Simulation summary

Calculations on rhombohedral Zr2LaNaO6 (R3) (uniaxially strained by -2.25% along [1-100]) with DFT (r2SCAN) yield an energy relative to the unstrained cell of 4.442 meV/atom and a uniaxial stress, positive in tension of -4.538 GPa.
Calculations on orthorhombic SnGaLaCa (Amm2) with hybrid DFT (HSE06) yield a calculated band gap of 0.00 eV.
Calculations on rhombohedral InRbS2 (R-3m) with WC yield a shear modulus (Hill average) of 24.30 GPa, a Young's modulus (Hill average) of 62.19 GPa, an elastic constant C11 of 79.39 GPa, an elastic constant C12 of 34.36 GPa and an elastic constant C13 of 27.95 GPa.
With DFT (PBEsol), we obtain for Ba2Au4Zn3Ga (P-4m2) (+1.5% biaxial strain in the (001) plane) (remark: doubtful) an energy relative to the unstrained cell of 0.874 meV/atom.
Calculations on cubic Cu3SbS4 (P-43m) (P-42m ordering) with BLYP (remark: doubtful: it includes the strain energy of another functional's geometry) yield an energy relative to the P-43m order of -0.667 meV/atom.
Calculations on In3Ga3NP4As (P1) (+0.75% biaxial strain in the (010) plane) with DFT (PBEsol) yield an energy relative to the unstrained cell of 1.092 meV/atom and a mean in-plane stress, positive in tension of 1.095 GPa.
Calculations on tetragonal Pb3Ir4FeLa2 (P-4m2) with PBEsol+SOC yield a density of states within about 0.2 eV of the Fermi level of 0.797 states/eV per atom, a largest spin moment on one atom of 2.841 μB and a largest orbital moment on one atom, in size of 0.092 μB.
With GAM, we obtain for In4Al2PAs5 (P3m1) an elastic constant C44 of 25.17 GPa, a Poisson's ratio (Hill average) of 0.240, a Vickers hardness (empirical estimate) of 4.605 GPa, a longitudinal speed of sound in a polycrystal of 4.406 km/s, a transverse speed of sound in a polycrystal of 2.578 km/s and an elastic Debye temperature of 281.2 K.
With DFT (PBEsol), we obtain for monoclinic Ni3PtCo4 (C2/m) (-2.25% (100) biaxial strain, out-of-plane dimension fixed) a calculated band gap of 0.00 eV.
With DFT (PBEsol), we obtain for Cu2ZnGeS4 (Aem2) a mean electron effective mass of 0.12 m_e.
Calculations on CrAl3 (I4/mmm) with r²SCAN+rVV10 (remark: not the ground state) yield a density of states within about 0.2 eV of the Fermi level of 0.315 states/eV per atom, a spin polarisation near the Fermi level of -15.02 % and a largest spin moment on one atom of 2.829 μB.
Calculations on tetragonal Ti8Sr5Ba3O24 (P4/mmm) with rigid-ion Morse (force field) yield a volume of 12.4 Å³/atom.